Calculated properties

CdZn3S2Se2 (space group R3m), on the lattice of MgZn3S2Se2 by DFT (PBEsol) -> lowest zone-center optical phonon frequency (negative if imaginary) 31.88 1/cm
Li$_{2}$TiN$_{2}$ (space group #164), +1.2% uniaxial deformation along [1-100] by HSE06 hybrid DFT -> theoretical lowest direct bandgap 2.511 eV